{"formula": "La2Rh", "sg": "R-3m", "xc": "DFT-r2SCAN", "nearest-neighbour La–Rh distance [Å]": 2.88}
{"formula": "monoclinic Rb5LaMo4O16", "sg": "P2/m", "xc": "DFT-r2SCAN", "nearest-neighbour Mo–O distance [Å]": 1.73, "nearest-neighbour La–O distance [Å]": 2.42, "nearest-neighbour Rb–O distance [Å]": 2.73}
{"formula": "monoclinic Ba2ZrSe4", "sg": "P21/m", "xc": "r²SCAN+rVV10", "nearest-neighbour Zr–Se distance [Å]": 2.51, "nearest-neighbour Ba–Se distance [Å]": 3.25}
{"formula": "triclinic Ag7Zn3Al2", "sg": "P-1", "xc": "DFT-r2SCAN", "nearest-neighbour Ag–Zn distance [Å]": 2.61, "Zn–Zn nearest-neighbor distance [Å]": 2.64, "nearest-neighbour Ag–Al distance [Å]": 2.66, "Ag–Ag nearest-neighbor distance [Å]": 2.78}
{"formula": "monoclinic KBaBP2O8", "sg": "Cc", "xc": "DFT-r2SCAN", "nearest-neighbour B–O distance [Å]": 1.45, "nearest-neighbour P–O distance [Å]": 1.51, "nearest-neighbour Ba–O distance [Å]": 2.63, "nearest-neighbour K–O distance [Å]": 2.73}
{"formula": "tetragonal Zr3Ni2", "sg": "P4/mbm", "xc": "DFT-r2SCAN", "Ni–Ni nearest-neighbor distance [Å]": 2.57, "nearest-neighbour Zr–Ni distance [Å]": 2.71}
{"formula": "tetragonal Nb5In2Ga", "sg": "I4/mcm", "xc": "DFT-r2SCAN", "Ga–Ga nearest-neighbor distance [Å]": 2.53, "Nb–Nb nearest-neighbor distance [Å]": 2.53, "nearest-neighbour Nb–Ga distance [Å]": 2.74, "nearest-neighbour Nb–In distance [Å]": 2.86}
{"formula": "orthorhombic Nb6PdSn", "sg": "Cmmm", "xc": "DFT-r2SCAN", "nearest-neighbour Nb–Pd distance [Å]": 2.80, "Nb–Nb nearest-neighbor distance [Å]": 2.84, "nearest-neighbour Nb–Sn distance [Å]": 2.86}
{"formula": "tetragonal NaRh2SiP", "sg": "I4mm", "xc": "DFT-r2SCAN", "nearest-neighbour Rh–P distance [Å]": 2.34, "nearest-neighbour Rh–Si distance [Å]": 2.37, "nearest-neighbour Na–P distance [Å]": 3.07}
{"formula": "KMnPuCl6", "sg": "P-31c", "xc": "r²SCAN+U", "nearest-neighbour Mn–Cl distance [Å]": 2.56, "nearest-neighbour Pu–Cl distance [Å]": 2.74, "nearest-neighbour K–Cl distance [Å]": 3.15}
{"formula": "orthorhombic Cu5Sb2", "sg": "Ibam", "xc": "DFT-r2SCAN", "Cu–Cu nearest-neighbor distance [Å]": 2.56, "nearest-neighbour Cu–Sb distance [Å]": 2.69}
{"formula": "tetragonal SrLaRh5As2", "sg": "P4/mmm", "xc": "DFT-r2SCAN", "nearest-neighbour Rh–As distance [Å]": 2.37, "nearest-neighbour La–Rh distance [Å]": 2.99, "Rh–Rh nearest-neighbor distance [Å]": 2.99, "nearest-neighbour Sr–Rh distance [Å]": 3.29}
{"formula": "orthorhombic Ti4FeRu", "sg": "Amm2", "xc": "DFT-r2SCAN", "nearest-neighbour Ti–Fe distance [Å]": 2.51, "nearest-neighbour Ti–Ru distance [Å]": 2.57}
{"formula": "orthorhombic ScNi2Al4", "sg": "Pnma", "xc": "DFT-r2SCAN", "nearest-neighbour Ni–Al distance [Å]": 2.36, "nearest-neighbour Sc–Al distance [Å]": 2.84}
{"formula": "trigonal Ti3VAl2", "sg": "P-3m1", "xc": "DFT-r2SCAN", "nearest-neighbour Ti–Al distance [Å]": 2.62, "nearest-neighbour Ti–V distance [Å]": 2.71}
{"formula": "PbNiIO6", "sg": "P312", "xc": "DFT-r2SCAN", "nearest-neighbour I–O distance [Å]": 1.89, "nearest-neighbour Ni–O distance [Å]": 1.95, "nearest-neighbour Pb–O distance [Å]": 2.53}